Within r2SCAN on r2SCAN+rVV10 geometries, γ-InSe (R3m) with Cl on 3.12% of the Se sites (5.3×10²⁰ cm⁻³) (bulk layered crystal, periodic array of neutral dopants, site beside 3 In (in its layer's upper half, along z), at the undoped r2SCAN+rVV10 lattice, no spin-orbit coupling) (remark: the same calculation in HSE06 missed its lab check; the sampled k-points may miss some valleys) is found to have an optical effective mass of the electrons of 0.366 m_e and a unscreened plasma energy of 1.41 eV.